Simulation summary

At the DFT (r2SCAN) level, Sc2NiIn (110) (#123) (9.0 Å thin film) shows a work function of 3.77 eV.
According to PBEsol+DMFT, Ba2YMoO6 (Fm-3m) has a largest lasting moment of a d shell in the paramagnet of 0.698 μB and a largest instantaneous moment of a d shell of 1.635 μB.
According to DFT (r2SCAN), Ag2CuAl (#99) has a lattice constant a of 2.997 Å, a lattice constant c of 6.735 Å, a density of 8.405 g/cm³, a mean distance to the nearest neighbour of 2.613 Å and a shortest distance between two atoms of 2.503 Å.
According to DFT (PBEsol), a thin film exposing the (110) face of Zr3RuO (slab thickness of about 9 Å, indexed in the ordered cell, Zr atoms nearest the surface replaced with Sn) has a work function of 4.32 eV.
According to r2SCAN+SOC, Al substituting for Ga (next to 3 P) in Ga3B2P3Sb2 (R3m) (8.33% Al) (remark: doubtful: differences from other cells or methods may come from unequal k-meshes, smearings or other settings) has a density of states within about 0.4 eV of the Fermi level of 0.104 states/eV per atom.
At the DFT (r2SCAN) level, Pt3Cu7 (#12) shows an energy of formation of -0.16 eV per atom.
At the DFT (PBEsol) level, Ga substituting for Sn in Ca3Pd4Sn2 (C2/m) (1 in 8) shows a density of states within about 0.4 eV of the Fermi level of 0.455 states/eV per atom.
At the hybrid DFT (HSE06) level, Nb4CrN5 (100) (#87) (13.7 Å thin film) (remark: doubtful) shows a work function of 3.11 eV.
According to DFT (PBEsol), the Fe_{Cu} defect in Mg2Cu3Ge (#194) (substituted fraction x = 1/18) has a density of states within about 0.4 eV of the Fermi level of 0.285 states/eV per atom, a spin polarisation near the Fermi level of -19.79 %, a net spin moment of the cell of 2.075 μB and a largest spin moment on one atom of 1.912 μB.
According to vdW-DF-cx, NbMoSi (001) (#62) (12.0 Å thin film) has a computed band gap of 0.00 eV.
At the PBEsol+SOC level, the Hf_{V} defect in LaVO4 (#14) (substituted fraction x = 1/4) shows a net spin moment of the cell of 0.997 μB, a largest spin moment on one atom of 0.497 μB and a largest orbital moment on one atom, in size of 0.002 μB.
According to hybrid DFT (HSE06), the Vac_{La}^{×} defect (site 4 of 4) in La9ScSn2 (#123) (24-atom host supercell, chemical potentials taken from the elemental phases) (remark: doubtful: it includes the strain energy of another functional's geometry) has a defect formation energy of 0.93 eV.